We ran MACE-MPA-0 (machine-learned potential) on Li3CeSb2 [No. 164] (shear strain of +2.4% between the [11-20] and [1-100] directions) and found that its energy relative to the unstrained cell is 1.357 meV/atom and its shear stress is 0.813 GPa.
When Ca3SiO [Pnma] (-2.25% uniaxial strain along [100]) is calculated with r²SCAN, the energy relative to the unstrained cell is 4.536 meV/atom and the uniaxial stress, positive in tension is -3.008 GPa.
We ran MACE-MPA-0 (machine-learned potential) on V2MoAl [No. 131] (ε_[110] = -1.5%, uniaxial) and found that its energy relative to the unstrained cell is 1.737 meV/atom and its uniaxial stress, positive in tension is -2.552 GPa.
When Ga3NAs2 [No. 119] (biaxially strained by +1.6% in the (001) plane, cell otherwise fixed) is calculated with PET-OMat-S+D3(BJ) (machine-learned potential), the energy relative to the unstrained cell is 5.913 meV/atom and the mean in-plane stress, positive in tension is 3.061 GPa.
When Fe2CrCSn [P4/mmm] (+1% biaxial strain in the (001) plane) is calculated with rVV10, the energy relative to the unstrained cell is 2.623 meV/atom and the mean in-plane stress, positive in tension is 3.687 GPa.
When V5Se4 [No. 87] (ε_biax = +1.5% in the (001) plane) is calculated with PET-MAD-S 1.6 (machine-learned potential), the energy relative to the unstrained cell is 4.561 meV/atom and the mean in-plane stress, positive in tension is 3.063 GPa.
When ordered HgSe0.75Te0.25 [No. 160] (ε_biax = -2% in the (0001) plane) is calculated with r²SCAN, the energy relative to the unstrained cell is 6.236 meV/atom and the mean in-plane stress, positive in tension is -1.588 GPa.
When Ta2NbSbO10 [No. 6] (ε_biax = +3% in the (010) plane) is calculated with GGA-PBEsol, the energy relative to the unstrained cell is 13.53 meV/atom and the mean in-plane stress, positive in tension is 4.633 GPa.
When In5C3N [No. 186] (ε_biax = +1.5% in the (10-10) plane) is calculated with vdW-DF2, the energy relative to the unstrained cell is 2.742 meV/atom and the mean in-plane stress, positive in tension is 1.619 GPa.
We ran PET-OMat-S (machine-learned potential) on ErOF [No. 166] (ε_biax = -1% in the (0001) plane) and found that its energy relative to the unstrained cell is 2.019 meV/atom and its mean in-plane stress, positive in tension is -2.523 GPa.
When MgAgAlSe3 [No. 8] (uniaxially strained by -3% along [010], zero transverse strain) is calculated with PET-OMat-S (machine-learned potential), the energy relative to the unstrained cell is 5.472 meV/atom and the uniaxial stress, positive in tension is -2.311 GPa.
When PtAlIn [No. 129] (ε_[100] = +0.75%, uniaxial) is calculated with SevenNet-0 (machine-learned potential), the energy relative to the unstrained cell is 0.250 meV/atom and the uniaxial stress, positive in tension is 0.539 GPa.
We ran GGA-PBEsol on Ga3AlAs3Sb [No. 160] (ε_biax = -1.2% in the (0001) plane) and found that its energy relative to the unstrained cell is 3.407 meV/atom and its mean in-plane stress, positive in tension is -1.814 GPa.
When Ruddlesden–Popper Sr3Ti2O7 [I4/mmm] (-0.75% biaxial strain in the (100) plane) is calculated with r²SCAN, the energy relative to the unstrained cell is 1.610 meV/atom and the mean in-plane stress, positive in tension is -2.518 GPa.
We ran SevenNet-l3i5 (machine-learned potential) on Sr2LaFe3O9 [No. 164] (biaxially strained by +1% in the (0001) plane, cell otherwise fixed) and found that its energy relative to the unstrained cell is 2.026 meV/atom and its mean in-plane stress, positive in tension is 2.667 GPa.
We ran PET-MAD-S 1.6+D3(BJ) (machine-learned potential) on AlB4N5 [No. 119] (ε_biax = -0.5% in the (100) plane) and found that its energy relative to the unstrained cell is 0.932 meV/atom and its mean in-plane stress, positive in tension is -4.467 GPa.
We ran r²SCAN on Zr3Au2In [No. 123] (ε_[001] = +2%, uniaxial) (remark: doubtful) and found that its energy relative to the unstrained cell is 2.492 meV/atom.
When demicheleite-(Br) (BiSBr) (ε_biax = +1.2% in the (010) plane) is calculated with rev-vdW-DF2, the energy relative to the unstrained cell is 0.774 meV/atom and the mean in-plane stress, positive in tension is 0.444 GPa.
We ran SCAN+rVV10 on HfSiO4 [No. 216] (ε_[110] = -1.2%, uniaxial) and found that its energy relative to the unstrained cell is 0.846 meV/atom and its uniaxial stress, positive in tension is -0.810 GPa.
We ran PET-OMAD-S (machine-learned potential) on FeSi [Pm-3m] (-1.5% uniaxial strain along [001]) and found that its energy relative to the unstrained cell is 2.027 meV/atom and its uniaxial stress, positive in tension is -4.372 GPa.
When ZrCo5 [No. 216] (uniaxially strained by -3.6% along [111], zero transverse strain) is calculated with DFT-LDA, the energy relative to the unstrained cell is 17.95 meV/atom and the uniaxial stress, positive in tension is -14.75 GPa.
We ran MACE-MPA-0 (machine-learned potential) on Pb4MnSe2Te3 [No. 107] (ε_biax = +1.2% in the (001) plane) (remark: not the ground state) and found that its energy relative to the unstrained cell is 2.698 meV/atom and its mean in-plane stress, positive in tension is 1.114 GPa.
We ran SevenNet-0+D3(BJ) (machine-learned potential) on InGaB2As4 [No. 1] (ε_biax = +0.75% in the (001) plane) and found that its energy relative to the unstrained cell is 0.496 meV/atom and its mean in-plane stress, positive in tension is 0.516 GPa.
We ran MACE-MPA-0 (machine-learned potential) on Ba3Sr2CaPd3Ag3 [No. 5] (ε_biax = +1% in the (100) plane) and found that its energy relative to the unstrained cell is 1.037 meV/atom and its mean in-plane stress, positive in tension is 0.516 GPa.